{"compound": "tetragonal MnFePtNi9", "space_group": "P4mm", "method": "DFT-PBE", "theoretical E_gap [eV]": 0.00}
{"compound": "orthorhombic ordered W1.5Mo1.5BP", "space_group": "Amm2", "method": "DFT (LDA)", "theoretical E_gap [eV]": 0.00}
{"compound": "rhombohedral La2YScO6", "space_group": "R3", "method": "hybrid DFT (HSE06)", "theoretical E_gap [eV]": 5.99}
{"compound": "Ge2Sb4Se3Te5", "space_group": "Cm", "system": "sheet, 1 layer", "method": "rev-vdW-DF2", "theoretical E_gap [eV]": 0.52}